Calculated properties

ZnY2SnS6 (P-6m2) was studied in r2SCAN+rVV10 (remark: doubtful), where its density of states N(E) averaged over approximately EF ± 0.2 eV equals 0.157 states/eV per atom.
Within PBE+D3(BJ), As₂P₅Br₃ (Cm, No. 8) (at the lattice parameters of As₂P₅Cl₃) (remark: doubtful) is found to have a density of states N(E) averaged over approximately EF ± 0.2 eV of 0.276 states/eV per atom.
MgAu (Pm-3m) (on the lattice of LiAu) was studied in SCAN, where its density of states N(E) averaged over approximately EF ± 0.2 eV equals 0.237 states/eV per atom.
VWN₂ (P6₃/mmc, No. 194) was studied in GGA-PBE, where its density of states N(E) averaged over approximately EF ± 0.2 eV equals 0.276 states/eV per atom.